{"formula": "gas-phase fragmentation of the RuBr(CO)₃⁻ anion to Br⁻ and neutral Ru(CO)₃", "xc": "ωB97M-V//ωB97X-D3(BJ)", "remark": "not checked against measurements; unsure, as CCSD(T) disagrees", "dissociation energy at 0 K [eV]": 2.47}
{"formula": "PH₃⁺ → H⁺ + PH₂ in the gas phase", "xc": "ωB97M-V//ωB97X-D3(BJ)", "remark": "not checked against measurements", "dissociation energy at 0 K [eV]": 7.11}
{"formula": "the gas-phase dissociation Hf(CH2SiMe3)Cl3⁻ → Hf(CH2SiMe3)Cl2 + Cl⁻", "xc": "ωB97M-V//ωB97X-D3(BJ)", "remark": "not checked against measurements", "dissociation energy at 0 K [eV]": 2.67}
{"formula": "gas-phase dissociation CuCp(C2Me2)⁺ → Cu(C2Me2) + Cp⁺", "case": "C2Me2: 2-butyne", "xc": "ωB97M-V//ωB97X-D3(BJ)", "remark": "not checked against measurements", "dissociation energy at 0 K [eV]": 4.96}